Computed values

[r²SCAN+rVV10] Ta2PtSe6 (C2/m, No. 12): calculated band gap of the monolayer = 0.00 eV